Crystal	Symmetry	Case	measured	Functional	Theoretical energy band gap [eV]
hexagonal ordered WTe0.5Se1.5	P6_3/mmc, No. 194	-	-	G0W0 with spin-orbit coupling	1.26
Tl6Cd2Br3Cl7	Cm	-	-	r2SCAN+rVV10	2.92
trigonal Bi6Te2S	P-3m1, No. 164	-	-	HSE06 hybrid DFT	0.00
tetragonal In8Zn6PbSe20	I-4, No. 82	-	-	HSE06 hybrid DFT	1.10
Nb2Mo3Te10	C2/m	-	-	HSE06 hybrid DFT	0.00
monoclinic Si6C6H7	Cm, No. 8	-	-	DD-r2SCANH	4.21
CdIn2SnN4	Pc	-	-	HSE06 hybrid DFT	0.67
BaTa2O6	Pbam	-	BaTa2O6 (orthorhombic): band gap = 4.1 eV	HSE06 hybrid DFT	4.46
CsRbSi2Te4	Fmm2	start: r²SCAN	-	GW (G0W0 from r2SCAN)	3.19
triclinic V7Gd8O24	P-1, No. 2	-	-	HSE06 hybrid DFT	1.92
cubic Cs6SiTeF8	Fm-3m, No. 225	-	-	HSE06 hybrid DFT	3.45
cubic Ag2SO2	P2_13, No. 198	-	-	HSE06 hybrid DFT	1.95